The band of the Si-H stretch of SiH3 bonded to O (the highest in wavenumber of 3 such; one mode per cell) at the reacting site after the step O-H* + SiH3(NiPr2) → O-SiH3* + HNiPr2 on OH-terminated amorphous InGaZnO₄ (6.9 OH nm⁻²) (lateral cell size 1.2 nm²) was studied in r2SCAN+rVV10 (remark: such values missed their lab check in r2SCAN+rVV10; one small patch, and a learned potential made the glass; the product may have lower forms), where its harmonic frequency ω equals 2231 cm⁻¹, its anharmonicity-corrected wavenumber (Morse model) equals 2153 cm⁻¹ and its harmonic wavenumber ν̃ of the deuterated analogue (D instead of H) equals 1606 cm⁻¹.
The band of the Si-O stretch of OH bonded to Hf and Si (mixed with the motion of the slab's own bonds; one mode per cell) at the reacting site after the step B-O-H* + Hf(NMe2)4 → B-O-Hf(NMe2)3* + HNMe2 (earlier: BCl3 binds at O-H and loses Cl as HCl, then H2O replaces the grafted group's Cl with OH, releasing HCl (twice)) on α-cristobalite SiO₂(101) with a single-silanol density of 4.9 nm⁻² (lateral cell size 1.6 nm²) was studied in r2SCAN+rVV10 (remark: such values missed their lab check in r2SCAN+rVV10; the product may have lower forms), where its harmonic frequency ω equals 867 cm⁻¹ and its harmonic wavenumber ν̃ of the deuterated analogue (D instead of H) equals 868 cm⁻¹.
Within rev-vdW-DF2, the band of the symmetric Si-C stretch of CH3 bonded to Si (mixed with the bend of SiH bonded to three Si; one mode per cell) at the reacting site after the step Si-H* + SiMe3(NMe2) → Si-SiMe3* + HNMe2 on Si(111), with one H on each top Si atom (1.2 nm² cell) (remark: the product may have lower forms) is found to have a harmonic frequency ω of 607 cm⁻¹.
Within RPBE at r2SCAN's lattice, Si on Hf's site next to interstitial O in HfO2 (Pca21) (charge +1, C1 symmetry, local vibrational mode: the only one, mainly a stretch of O-O) (remark: its lab check passed, but had no case like this) is found to have a harmonic frequency ω of 1033 cm⁻¹.
A S atom occupying a N lattice site (S_N) in wurtzite gallium nitride (P6₃mc) (charge +1, C3v symmetry, local vibrational mode: the highest of 2, in a phonon gap) was studied in PBEsol at r2SCAN's lattice (remark: its lab check passed, but had no case like this), where its harmonic frequency ω equals 393 cm⁻¹.
Within DFT-PBEsol, the band of the Mo-O stretch of O bonded to Mo (one mode per cell) at the reacting site after the step MoO2Cl* → MoO2* + Cl* (earlier: MoO2Cl2 dissociates at its bond to Cl) on bare Ir(111) (1.0 nm² cell) (remark: such values missed their lab check in r2SCAN+rVV10; the product may have lower forms) is found to have a harmonic frequency ω of 965 cm⁻¹.
The band of the scissor of CH2 bonded to C and three Ru (one mode per cell) at the reacting site before the step Et* → CH2=CH2* + H* (earlier: Et is adsorbed alone) on bare Ru(0001) (1.0 nm² cell) was studied in DFT-PBEsol (remark: such values missed their lab check in r2SCAN+rVV10), where its harmonic frequency ω equals 1072 cm⁻¹.
Within DFT-r2SCAN, O on As's site next to Zn on Ga's site in zinc-blende GaAs (F-43m) (charge 0, C3v symmetry, local vibrational mode: the 2nd highest of 2) (remark: may lie within the host's longitudinal optical band) is found to have a harmonic frequency ω of 290 cm⁻¹ and an ω_harm (64-site cell, 1 k-point) of 287 cm⁻¹.
The band of the bend of OH bonded to Al (mixed with the Al-O stretch of OH bonded to Al; 3 modes per cell) at the reacting site before the step O-H* + SiMe3(NMe2) → O-SiMe3* + HNMe2 on AlN(101̄0) slab with a single H adsorbed on every top-layer N and a single OH on every top-layer Al (lateral cell size 0.9 nm²) was studied in r2SCAN+rVV10, where its harmonic freq. (intensity-weighted avg.) equals 838 cm⁻¹ and its harmonic wavenumber ν̃ of the deuterated analogue (D instead of H) equals 614 cm⁻¹.
The band of the antisymmetric Al-N stretch of N bonded to two Al and two C (mixed with the skeletal bend at N bonded to two Al and two C; one mode per cell) at the reacting site before the step SiMe3* → SiMe2* + Me* (earlier: SiMe3(NMe2) dissociates at its bond to NMe2) on bare Al(111) (1.1 nm² cell) was studied in r2SCAN+rVV10 (remark: such values missed their lab check in r2SCAN+rVV10), where its harmonic frequency ω equals 427 cm⁻¹ and its harmonic wavenumber ν̃ of the deuterated analogue (D instead of H) equals 396 cm⁻¹.
Within rev-vdW-DF2, the band of the Mo-Cl stretch of Cl bonded to Mo (mixed with the skeletal bend at Mo bonded to Cl, two O and S; one mode per cell) at the reacting site after the step S-H* + MoO2Cl2 → S-MoO2Cl* + HCl on Ge(100)-(2×1), with one SH and one H on each dimer, and every SH on the same side of the row (1.3 nm² cell) (remark: the product may have lower forms) is found to have a harmonic frequency ω of 403 cm⁻¹.
Within r2SCAN+rVV10, the band of the C-C stretch of CH bonded to two C and Ru (mixed with the bend of CH bonded to two C and Ru; the higher in wavenumber of 2 such; one mode per cell) at the reacting site after the step Ru(chd)(CO)3 → Ru(chd)(CO)2* + CO (chd = 1,3-cyclohexadiene) on β-Si₃N₄(0001) with NH₂ and NH coverages of 6.0 and 6.0 nm⁻² (lateral cell size 1.5 nm²) (remark: such values missed their lab check in r2SCAN+rVV10; the product may have lower forms) is found to have a harmonic frequency ω of 1459 cm⁻¹ and a harmonic wavenumber ν̃ of the deuterated analogue (D instead of H) of 1420 cm⁻¹.
The band of the rock of CH3 bonded to Si (mixed with the antisymmetric Si-C stretch of CH3 bonded to Si; the 3rd highest in wavenumber of 3 such; 3 modes per cell) at the reacting site after the step SiMe3(NMe2) → SiMe3* + NMe2* on half a monolayer of O in threefold-hollow sites on Mo(110), 2×1 (lateral cell size 1.1 nm²) was studied in rev-vdW-DF2 (remark: such values missed their lab check in r2SCAN+rVV10; the product may have lower forms), where its harmonic freq. (intensity-weighted avg.) equals 665 cm⁻¹.